Computed values

crystal  symmetry  method  E_f [eV per atom]
SrCaScO₃Cl  #129  r²SCAN+rVV10  -3.36